{"formula": "tetragonal ThGeSe", "sg": "I4/mmm", "case": "V_Se^{0}, 30-atom cell, from the pure elements", "xc": "rev-vdW-DF2", "remark": "doubtful: it includes the strain energy of another functional's geometry", "formation enthalpy [eV]": 4.28}
{"formula": "hexagonal Ga2AlN3", "sg": "P6_3mc", "case": "V_N^{0} (next to 4 Ga), 48-atom cell, from the pure elements", "xc": "MACE-MPA-0 (machine-learned potential)", "formation enthalpy [eV]": 3.41}
{"formula": "tetragonal CoSn2", "sg": "I4/mcm", "case": "V_Sn^{0}, 24-atom cell, Sn-rich", "xc": "GGA-PBEsol", "formation enthalpy [eV]": 1.56}
{"formula": "trigonal TiSn2S4Se2", "sg": "P3m1", "case": "Ti_i^{0}, 36-atom cell, from the pure elements", "xc": "rev-vdW-DF2", "formation enthalpy [eV]": -2.05}
{"formula": "ZrSnTe4", "case": "V_Te^{0} (next to 1 Sn and 2 Zr) in a sheet, 36-atom cell, from the pure elements", "xc": "GGA-PBE", "formation enthalpy [eV]": 0.37}
{"formula": "Ti2HgC2", "sg": "P4mm", "case": "neutral C-on-Hg antisite, 40-atom cell, from the pure elements", "xc": "PET-OMat-S (machine-learned potential)", "formation enthalpy [eV]": 2.52}
{"formula": "Pt2Mo-type VNi2", "case": "neutral antisite vanadium on the Ni sublattice, 27-atom cell, Ni-rich", "xc": "r²SCAN", "formation enthalpy [eV]": 1.65}
{"formula": "SbNiO3", "sg": "R3", "case": "neutral Sb vacancy (site 2 of 2), 40-atom cell, from the pure elements", "xc": "r²SCAN", "remark": "doubtful", "formation enthalpy [eV]": 1.63}
{"formula": "monoclinic LaYTa2O8", "sg": "P2", "case": "O_i^{0}, 24-atom cell, from the pure elements", "xc": "r²SCAN", "remark": "doubtful: it includes the strain energy of another functional's geometry", "formation enthalpy [eV]": 1.11}
{"formula": "Sn2ZrPtS4Se4", "case": "neutral Sn vacancy in a sheet, 36-atom cell, from the pure elements", "xc": "GGA-PBE", "remark": "doubtful: it includes the strain energy of another functional's geometry", "formation enthalpy [eV]": 2.68}
{"formula": "GeIn2Te4", "case": "Te_In^{0} in a sheet, 28-atom cell, from the pure elements", "xc": "r²SCAN", "remark": "doubtful: the cell's symmetry or starting geometry may have kept it from a lower structure", "formation enthalpy [eV]": 1.32}
{"formula": "monoclinic HfTa4C5", "sg": "C2/m", "case": "V_C^{0} (next to 6 Ta), 30-atom cell, from the pure elements", "xc": "GGA-PBE", "remark": "doubtful: it includes the strain energy of another functional's geometry", "formation enthalpy [eV]": 0.47}